DFT-PBEsol predicts that Ti3MoAl2 (#164) has a lowest ω_opt(Γ) (< 0 if imaginary) of 141.0 1/cm.

DFT-HSE06 gives LiScSTe (P3m1) (on the lattice of LiLuSTe) a lowest ω_opt(Γ) (< 0 if imaginary) of 109.2 1/cm.

SevenNet-0 (machine-learned potential) gives SrMgPt2Al (#119) (in the CaMgPt2Al lattice) a lowest ω_opt(Γ) (< 0 if imaginary) of 81.51 1/cm.

DFT-PBEsol gives LaPdAuZn (#160) (in the LaPdCuZn lattice) a lowest ω_opt(Γ) (< 0 if imaginary) of 88.11 1/cm.

DFT-PBEsol gives TaAlPt4 (F-43m) a lowest ω_opt(Γ) (< 0 if imaginary) of -109.0 1/cm.

SevenNet-l3i5 (machine-learned potential) gives Rb2Cs2ThO4 (#12) a lowest ω_opt(Γ) (< 0 if imaginary) of 48.00 1/cm.

CHGNet 0.3.0 (machine-learned potential) predicts that Co4AlIn2Ge (#47) (+4.5% biaxial strain parallel to (001)) has a lowest ω_opt(Γ) (< 0 if imaginary) of -89.14 1/cm.

Stillinger-Weber (force field) gives CdZn7S6Se2 (#156) a lowest ω_opt(Γ) (< 0 if imaginary) of 31.39 1/cm.

DFT-PBEsol predicts that SnHg3Se2Te2 (Fmm2) has a lowest ω_opt(Γ) (< 0 if imaginary) of 25.97 1/cm.

HSE12s predicts that WSi (P213) (on the lattice of CrSi) has a lowest ω_opt(Γ) (< 0 if imaginary) of 131.4 1/cm.

DFT-r2SCAN gives Mn3Pd2 (#123) (remark: not the ground state; doubtful: it relaxed to a cell whose proportions differ from the given one's by over 8%) a lowest ω_opt(Γ) (< 0 if imaginary) of 67.01 1/cm.

PET-MAD-S 1.6 (machine-learned potential) predicts that Mg2Cd2ZnSe5 (#119) has a lowest ω_opt(Γ) (< 0 if imaginary) of 38.33 1/cm, a mean κ_lat (T = 300 K) of 5.808 W/(m·K), a phonon thermal conductivity κ_ph in the plane normal to c at room temperature of 6.842 W/(m·K) and a Tr(κ_L)/3 at room temperature with zero isotopic mass variance of 6.009 W/(m·K).

GAM gives MgHg4SeTe4 (#160) a lowest ω_opt(Γ) (< 0 if imaginary) of 16.07 1/cm.

DFT (LDA) gives α-O a lowest ω_opt(Γ) (< 0 if imaginary) of 28.41 1/cm.

DFT-r2SCAN predicts that ScPOTeSe2 (#1) has a lowest ω_opt(Γ) (< 0 if imaginary) of 60.38 1/cm.

rVV10 gives TiTe2 (P63/mmc) a lowest ω_opt(Γ) (< 0 if imaginary) of 24.61 1/cm.

DFT-PBEsol predicts that Cd3ZnSeTe3 (#160) (-0.75% biaxial strain parallel to (10-10)) has a lowest ω_opt(Γ) (< 0 if imaginary) of 23.06 1/cm.

DFT-PBEsol gives rocksalt ScS (#225) (+3.6% strain along the [110] axis, no transverse cell relaxation) a lowest ω_opt(Γ) (< 0 if imaginary) of 287.8 1/cm.

CAM-B3LYP gives NaHS (#11) (in the NaHSe lattice) a lowest ω_opt(Γ) (< 0 if imaginary) of 74.58 1/cm.

DFT-HSE06 gives Ti2WIn (#123) (uniaxial strain ∥ [110]: +2%) a lowest ω_opt(Γ) (< 0 if imaginary) of 114.9 1/cm.

PET-OMAD-S (machine-learned potential) predicts that PbSi3CGe3 (#38) (in the SnSi3CGe3 lattice) has a lowest ω_opt(Γ) (< 0 if imaginary) of 41.23 1/cm.

DFT-PBEsol gives Co2AlGe (#123) a lowest ω_opt(Γ) (< 0 if imaginary) of 159.0 1/cm.

SevenNet-0 (machine-learned potential) gives Ga2Al4P5As (#156) a lowest ω_opt(Γ) (< 0 if imaginary) of 44.43 1/cm.

DFT-r2SCAN predicts that In3GaN2As2 (#8) (-0.5% biaxial strain parallel to (010)) has a lowest ω_opt(Γ) (< 0 if imaginary) of 48.10 1/cm.